Calculated properties

Compound	System	Functional	Remark	ΔG(TS5, Si-N breaking) at 25 °C relative to separated reactants [kJ mol⁻¹]
hydrolysis of the Si–N bond in the silicon nitride cluster model Si(NH<sub>2</sub>)<sub>2</sub>F-NHSiH<sub>3</sub> by water in aqueous solution	3 further explicit waters, in pure water, associative path	LC-ωPBE-D3(BJ)/SMD//B3LYP-D4	this method missed its lab check; the vibrations don't confirm a saddle	22.1